- Cu2Sn [P4/nmm, no. 129]: vdW-DF3-opt2 net magnetization 0.00 μB/atom
- Ca4Cu2O7 [P21/c, no. 14]: r2SCAN+U net magnetization 0.00 μB/atom
- Bi2NiO6 [P312, no. 149]: r2SCAN+U net magnetization 0.00 μB/atom
- AgIn3P2Se2 [P-4m2, no. 115]: DFT (r2SCAN) net magnetization 0.00 μB/atom
- Ti3ZnN [Cmcm, no. 63]: r2SCAN+rVV10 net magnetization 0.00 μB/atom
- CaSc4O6 [Cmcm, no. 63]: DFT (r2SCAN) net magnetization 0.00 μB/atom
- Ti4SiC2 [P63/mmc, no. 194]: DFT (r2SCAN) net magnetization 0.00 μB/atom
- ScB3O6 [C2]: r2SCAN+rVV10 net magnetization 0.00 μB/atom
- YAgCr2O8 [I-4]: r2SCAN+U net magnetization 0.00 μB/atom
- antimony selenide (Sb2Se3) [Pnma, no. 62]: HSE06+D3 net magnetization 0.00 μB/atom
- Ba2SrTi2O7 [I4/mmm, no. 139]: hybrid DFT (HSE06) net magnetization 0.00 μB/atom
- Y3WO7 [Cmcm, no. 63]: r2SCAN+U+rVV10 (remark: the magnetic order is undecided) net magnetization 0.09 μB/atom
- NaBaY(BO3)2 [R-3]: DFT (r2SCAN) net magnetization 0.00 μB/atom
- PaZr [P4/mmm]: DFT (r2SCAN) net magnetization 0.00 μB/atom
- Bi14WO24 [P1, no. 1]: hybrid DFT (HSE06) net magnetization 0.00 μB/atom
- YFe8Al4 [I4/mmm]: DFT (r2SCAN) net magnetization 1.46 μB/atom
- Hg4BeSe5 [I-4, no. 82]: r2SCAN+rVV10 net magnetization 0.00 μB/atom
- YCuIn2 [Cmcm]: r2SCAN+rVV10 net magnetization 0.00 μB/atom
- AlGeTe3 [P-31m, no. 162]: DFT (r2SCAN) net magnetization 0.00 μB/atom
- ZnBe3O4 [I-42m]: DFT (r2SCAN) net magnetization 0.00 μB/atom
- CaAl2O4 [Fd-3m]: DFT (r2SCAN) net magnetization 0.00 μB/atom
- Ti2GeO6 [P42/mnm, no. 136]: r2SCAN+U+rVV10 net magnetization 0.00 μB/atom
- NaCuSe2 [Pnnm]: r2SCANh net magnetization 0.00 μB/atom
- Hf6Co16Ge7 [Fm-3m]: DFT (r2SCAN) net magnetization 0.00 μB/atom